{"compound": "delta-titanium hydride", "space_group": "#225", "method": "GGA-PBE", "remark": "doubtful: the cell is unstable against strain in DFT", "elastic tensor component C11 [GPa]": 119.9, "elastic tensor component C12 [GPa]": 151.2, "elastic tensor component C44 [GPa]": -15.77}
{"compound": "CuLi2As", "space_group": "#225", "method": "PET-MAD-S 1.6 (machine-learned potential)", "remark": "doubtful: the cell is unstable against strain in DFT", "elastic tensor component C11 [GPa]": 32.77, "elastic tensor component C12 [GPa]": 62.41, "elastic tensor component C44 [GPa]": 65.12}
{"compound": "ZnFe", "space_group": "#221", "method": "GGA-PBEsol", "remark": "doubtful: the cell is unstable against strain in DFT", "elastic tensor component C11 [GPa]": 70.19, "elastic tensor component C12 [GPa]": 151.9, "elastic tensor component C44 [GPa]": 120.3}
{"compound": "CeOS", "space_group": "#216", "method": "DFT-LDA", "remark": "doubtful: the cell is unstable against strain in DFT", "elastic tensor component C11 [GPa]": 196.2, "elastic tensor component C12 [GPa]": 78.82, "elastic tensor component C44 [GPa]": -155.8}